Computed values

compound; symmetry; method; elastic stiffness constant C44 [GPa]; Hill-averaged Poisson ratio; longitudinal wave speed cL in a polycrystal [km/s]; shear sound speed (polycrystalline) [km/s]; elastic-constant Debye temperature TD [K]
indium tin selenide In₂SnSe; I4̄2d, tetragonal; DFT-PBEsol; 21.48; 0.325; 3.333; 1.696; 177.2